Computed values

formula  case  method  remark  effective correlation energy U (charge 0) [eV]
amorphous Ga2O3  F on O's site, mean over sites  HSE06  this method failed its lab check; a learned potential made the glass; only 2 of 6 sites gave a value  -1.10